DFT results

Within r²SCAN+rVV10, the reaction [C5H14NSi]* + Hf(MeCp)2Me2 → Me* + [C5H14NSi]Hf(MeCp)2Me* (Hf(MeCp)2Me2 = dimethylbis(methylcyclopentadienyl)hafnium) at a full inhibitor layer of (dimethylamino)trimethylsilane (bound by SiMe3(NMe2) → SiC5H14N* + ½ H2; 1.9 per nm²) on bare Ru(0001) (1.57 nm² cell) (remark: not checked against measurements) is found to have an E(adsorbed products) − E(separated reactants) of 0.00 eV.

Within transition-state theory on optB88-vdW//r²SCAN+rVV10, HfCl4 adsorbed on a full inhibitor layer of pinacolborane (bound by HBpin + H* → BC6H12O2* + H2; 1.7 per nm²), less one molecule per cell, on a-Si₃N₄ with 4.3 NH₂/nm² and 4.3 NH/nm² (1.16 nm² supercell, gas pressure 10 Pa) (remark: not checked against measurements; one patch of a glass that a learned potential made; the slab has a lower form; with estimated vibrations) is found to have a log10 of the equilibrium fractional coverage by the intact molecule at 250 °C, ignoring reactions of 0.0.

Within optB88-vdW//r²SCAN+rVV10, the reaction [C3H7O]* + Ru(tmm)(CO)3 → [C3H7O]Ru(tmm)(CO)2* + CO (Ru(tmm)(CO)3 = tricarbonyl(trimethylenemethane)ruthenium) at a full inhibitor layer of isopropanol (bound by iPrOH → C3H7O* + ½ H2; 5.0 per nm²) on clean TiN(100) surface (simulation cell cross-section 1.78 nm²) (remark: not checked against measurements; from a constrained structure, not a true saddle) is found to have a transition-state energy referenced to the reactants at infinite separation of 5.54 eV and an activation energy from the adsorbed state of 6.11 eV.

The reaction HfCl4 → HfCl3* + Cl* at a full inhibitor layer of aniline (bound by aniline + OH* → C6H6N* + H2O; 3.3 per nm²), less one molecule per cell, on hydroxylated hexagonal La2O3(0001), with 10.0 OH per nm² (1.20 nm² cell, gas at 10 Pa) was studied in transition-state theory on optB88-vdW//r²SCAN+rVV10 (remark: not checked against measurements; from a constrained structure, not a true saddle; other bonds change too; the inhibitors move aside, over an unknown barrier; the slab has a lower form; the surface has many forms, and lower ones may exist; with estimated vibrations), where its lg(r_net / s⁻¹) per site, competing pathways excluded, T = 150 °C equals 4.1, its lg(r_net / s⁻¹) per site, competing pathways excluded, T = 250 °C equals 4.0 and its lg(r_net / s⁻¹) per site, competing pathways excluded, T = 350 °C equals 2.8.

The reaction SiMe3(NHSiMe3) → SiMe3* + NHSiMe3* (with one of the surface's OH pulled off it and onto the Si, so that the unit has no bond to the surface; SiMe3(NHSiMe3) = hexamethyldisilazane) on amorphous HfO₂ with 6.7×10¹⁴ OH/cm² (simulation cell cross-section 1.19 nm²) was studied in rev-vdW-DF2//r²SCAN+rVV10 (remark: not checked against measurements; a product has no bond to the surface, and might desorb; one patch of a glass that a learned potential made), where its E(adsorbed products) − E(separated reactants) equals -0.72 eV.

Within r²SCAN+rVV10, the reaction MoCl5 → MoCl4* + Cl* at a full inhibitor layer of octylphosphonic acid (bound by OctPO3H2 → OctPO3H2*; 4.5 per nm²) on amorphous Al₂O₃ with 7.2×10¹⁴ OH/cm² (simulation cell cross-section 1.11 nm²) (remark: not checked against measurements; from a constrained structure, not a true saddle; one patch of a glass that a learned potential made; the reference layer relaxed to a lower form; the slab has a lower form) is found to have a transition-state energy referenced to the reactants at infinite separation of 4.18 eV, an activation energy from the adsorbed state of 4.76 eV and a change in transition-state energy on inhibition, inhibited minus uninhibited, most favourable site on each surface of 5.94 eV.

Within rev-vdW-DF2//r²SCAN+rVV10, the reaction AlCl3 → AlCl2* + Cl* at a full inhibitor layer of aniline (bound by aniline → C6H6N* + ½ H2; 2.7 per nm²), less one molecule per cell, on pristine W(110) (simulation cell cross-section 1.48 nm²) (remark: not checked against measurements) is found to have a transition-state energy referenced to the reactants at infinite separation of -2.96 eV, an activation energy from the adsorbed state of 0.11 eV and an E(adsorbed products) − E(separated reactants) of -3.08 eV.

The reaction Si-H* + GeCl4 → Si-GeCl3* + HCl on (110)-oriented silicon terminated with one hydrogen per topmost surface atom (simulation cell cross-section 1.25 nm²) was studied in optB88-vdW//r²SCAN+rVV10 (remark: not checked against measurements), where its E(adsorbed products) − E(separated reactants) equals -0.41 eV, its ΔEr for non-interacting reactants going to non-interacting products equals -0.11 eV and its energy of desorption of the volatile product equals 0.30 eV.

Within rev-vdW-DF2//r²SCAN+rVV10, the reaction C2H3O2* → CH3* + CO2 at a full inhibitor layer of acetic acid (bound by AcOH → C2H3O2* + ½ H2; 7.2 per nm²) on pristine Pt(111) (simulation cell cross-section 1.67 nm²) (remark: r2SCAN+rVV10 missed its lab check on layers' densities and losses) is found to have a reaction energy to the adsorbed products of 0.23 eV, a ΔE_rxn to the separated products of 0.43 eV and an energy of desorption of the volatile product of 0.20 eV.

Within transition-state theory on rev-vdW-DF2//r²SCAN+rVV10 (no better than guessing on published processes), the initial uptake of Mo(C6H6)2 with no inhibitor on Mo native oxide (a-MoO₃ model, OH density 4.1 nm⁻²) versus a-SiO₂ (OH density 4.1 nm⁻²) (precursor partial pressure 10 Pa) (remark: this method missed its lab check on sticking probabilities; first steps on ideal surfaces, not a film's selectivity; one patch of a glass that a learned potential made; the limits are for a further step that takes 1 s or no time; the slab has a lower form; this approach missed its lab check on selectivity; uptake on SiO2 may be too low; uptake on oxidised Mo may be too high) is found to have a lower limit of the base-10 logarithm of the rate of uptake on oxidised Mo relative to that on SiO₂ at 150 °C of 4.5, a lower limit of the base-10 logarithm of the rate of uptake on oxidised Mo relative to that on SiO₂ at 250 °C of 4.5, a lower limit of the base-10 logarithm of the rate of uptake on oxidised Mo relative to that on SiO₂ at 350 °C of 4.4, an upper limit of log10 of the uptake rate on oxidised Mo over that on SiO₂ at 150 °C of 7.9, an upper limit of log10 of the uptake rate on oxidised Mo over that on SiO₂ at 250 °C of 9.8 and an upper limit of log10 of the uptake rate on oxidised Mo over that on SiO₂ at 350 °C of 11.1.

The reaction HfCl4 → HfCl3* + Cl* at a full inhibitor layer of benzoic acid (bound by PhCOOH → C7H5O2* + ½ H2; 5.4 per nm²) on bare Cu(111) (1.48 nm² cell, gas at 10 Pa) was studied in transition-state theory on rev-vdW-DF2//r²SCAN+rVV10 (remark: not checked against measurements; an inhibitor lifts off the surface, over an unknown barrier; from a constrained structure, not a true saddle; includes a rearrangement of the surface; the inhibitors move aside, over an unknown barrier; the top may be a constrained point on the way into the layer; with estimated vibrations), where its lg(k/s⁻¹) for the reaction starting from the adsorbed state, 250 °C equals -5.1.

Within optB88-vdW//r²SCAN+rVV10, the reaction Ru(tmm)(CO)3 → Ru(tmm)(CO)2* + CO (Ru(tmm)(CO)3 = tricarbonyl(trimethylenemethane)ruthenium) on α-cristobalite SiO2(101) with 4.9 single silanols per nm² (1.63 nm² cell) (remark: not checked against measurements) is found to have an E(adsorbed products) − E(separated reactants) of 0.67 eV, a ΔEr for non-interacting reactants going to non-interacting products of 0.75 eV and an energy of desorption of the volatile product of 0.09 eV.

Within r²SCAN+rVV10, the reaction O-[C3H9Si]* + Ru(EtCp)2 → O-Ru(EtCp)* + [C3H9Si]EtCp (Ru(EtCp)2 = bis(ethylcyclopentadienyl)ruthenium) at a full inhibitor layer of (dimethylamino)trimethylsilane (bound by SiMe3(NMe2) + H* → SiC3H9* + C2H7N; 2.5 per nm²), less one molecule per cell, on amorphous Si₂N₂O slab bearing NH₂ (1.7 nm⁻²), OH (3.4 nm⁻²) and NH (3.4 nm⁻²) (simulation cell cross-section 1.18 nm²) (remark: not checked against measurements; its edge-sharing tetrahedra may be unusually reactive; one patch of a glass that a learned potential made; the slab has a lower form) is found to have an E(adsorbed products) − E(separated reactants) of 3.02 eV and a ΔEr for non-interacting reactants going to non-interacting products of 3.54 eV.

Within transition-state theory on optB88-vdW//r²SCAN+rVV10, the reaction Si(OH)(OtBu)3 → Si(OtBu)3* + OH* (Si(OH)(OtBu)3 = tris(tert-butoxy)(hydroxy)silane) at a full inhibitor layer of aniline (bound by aniline → C6H6N* + ½ H2; 2.6 per nm²) on bare Mo(110) (1.54 nm² cell, gas at 10 Pa) (remark: not checked against measurements; an unconfirmed saddle; the inhibitors move aside, over an unknown barrier; with estimated vibrations) is found to have a lg(k/s⁻¹) for the reaction starting from the adsorbed state, 250 °C of -19.1.

The reaction C2H5O* + H2 → EtOH + H* at a full inhibitor layer of ethanol (bound by EtOH + OH* → C2H5O* + H2O; 4.5 per nm²) on hydroxylated m-ZrO₂(1̄11) with 4.5 bridging OH/nm² (1.33 nm² supercell, gas pressure 10 Pa) was studied in transition-state theory on rev-vdW-DF2//r²SCAN+rVV10 (remark: r2SCAN+rVV10 missed its lab check on layers' densities and losses), where its Arrhenius activation energy of the reaction from the adsorbed state at 250 °C equals 1.31 eV, its lg(k/s⁻¹) for the reaction starting from the adsorbed state, 250 °C equals -1.6, its common logarithm of the rate coefficient for the reverse process (per second) at 250 °C equals 10.2, its Arrhenius activation energy for desorption of the gaseous product at 250 °C equals 0.88 eV, its log10[k_des(product) (s⁻¹)] at 250 °C equals 8.4 and its log10 of the reactive sticking coefficient at 250 °C equals -16.9.

The reaction Ru(EtCp)2 → C14H17Ru* + H* (by C-H scission, and then H2O leaves to the gas; Ru(EtCp)2 = bis(ethylcyclopentadienyl)ruthenium) at a full inhibitor layer of 3-hexyne (bound by hexyne + H* → C6H11*; 2.8 per nm²), less one molecule per cell, on wz-CoO(0001) with 5.7 bridging OH nm⁻², as a model of the native oxide on cobalt (simulation cell cross-section 1.40 nm²) was studied in rev-vdW-DF2//r²SCAN+rVV10 (remark: not checked against measurements; this method nearly closes the oxide's gap), where its transition-state energy referenced to the reactants at infinite separation equals 0.66 eV, its activation energy from the adsorbed state equals 1.47 eV, its change in transition-state energy on inhibition, inhibited minus uninhibited, most favourable site on each surface equals 0.45 eV, its E(adsorbed products) − E(separated reactants) equals 0.29 eV and its ΔEr for non-interacting reactants going to non-interacting products equals 1.21 eV.